First-principles data

Calculations on CaNpO4 [Cmmm] with r2SCAN+U yield a shear modulus of 45 GPa and a Young's modulus of 119 GPa.

With r²SCAN, we obtain for Co₁₇P₈ [Fm3̄m, cubic] a shear modulus of 125 GPa and a Young's modulus of 319 GPa.

With r²SCAN, we obtain for La₃Cu₂O₆ [I4/mmm, tetragonal] a shear modulus of 54 GPa and a Young's modulus of 145 GPa.

Calculations on K3TaS4 [R3m] with r2SCAN+rVV10 yield a shear modulus of 9.6 GPa and a Young's modulus of 25.1 GPa.

Calculations on Hf4TiSn3O16 [P2] with r²SCAN yield a shear modulus of 83 GPa and a Young's modulus of 218 GPa.

With r2SCAN+U, we obtain for MgCrV(PO₄)₂F₂ [P1̄, triclinic] a shear modulus of 61 GPa and a Young's modulus of 154 GPa.

With r²SCAN, we obtain for Ag₄CdSn [Amm2, orthorhombic] a shear modulus of 26 GPa and a Young's modulus of 70 GPa.

With r²SCAN, we obtain for half-Heusler ZrPdPb a shear modulus of 53 GPa and a Young's modulus of 137 GPa.

With r²SCAN, we obtain for KNaTaWO₆ [P4bm, tetragonal] a shear modulus of 123 GPa and a Young's modulus of 303 GPa.

Calculations on WSeS [P3̄m1, trigonal] with r2SCAN+D4 yield a shear modulus of 38 GPa and a Young's modulus of 93 GPa.

Calculations on Ba₄Pd [I4/mmm, tetragonal] with r2SCAN+rVV10 yield a shear modulus of 8 GPa and a Young's modulus of 19 GPa.

With PBEsol, we obtain for Zr₅ReOs₄ [R3̄m, rhombohedral] a shear modulus of 105 GPa and a Young's modulus of 273 GPa.

Calculations on Nd2NiPdO5 [P41] with r²SCAN yield a shear modulus of 64 GPa and a Young's modulus of 168 GPa.

With r2SCAN+rVV10, we obtain for Lu2PSe [P63/mmc] a shear modulus of 65 GPa and a Young's modulus of 159 GPa.

With r2SCAN+U, we obtain for CuPdPt₂O₇ [Cmmm, orthorhombic] a shear modulus of 26 GPa and a Young's modulus of 73 GPa.

Calculations on Sc3Zr2Mo4C9 [R-3m] with r²SCAN yield a shear modulus of 131 GPa and a Young's modulus of 335 GPa.

Calculations on orthorhombic Y2W3O12 [Pbcn] with r²SCAN yield a shear modulus of 17 GPa and a Young's modulus of 44 GPa.

With r2SCAN+rVV10, we obtain for Tl2CdZrSe4 [I-42m] a shear modulus of 11.6 GPa and a Young's modulus of 31 GPa.

Calculations on D03 Cu₃Al with r²SCAN yield a shear modulus of 43 GPa and a Young's modulus of 118 GPa. As measured, Cu3Al (bcc, Im-3m) has a Young's modulus of 81.4 GPa (polycrystal, 873 K).

Calculations on Ca3La7Ce3N13 [Cm] with r²SCAN yield a shear modulus of 56 GPa and a Young's modulus of 145 GPa.

Calculations on Sr₂Al₂TiGeO₆(BO₃)₂ [R3̄, rhombohedral] with r²SCAN yield a shear modulus of 55 GPa and a Young's modulus of 143 GPa.

Calculations on AuS [I4₁/a, tetragonal] with r2SCAN+rVV10 yield a shear modulus of 24 GPa and a Young's modulus of 65 GPa.

Calculations on LaSi₂ [P6/mmm, hexagonal] with PBEsol yield a shear modulus of 24 GPa and a Young's modulus of 65 GPa.

Calculations on La₃Ag₃Bi₄ [I4̄3d, cubic] with r2SCAN+rVV10 yield a shear modulus of 36 GPa and a Young's modulus of 91 GPa.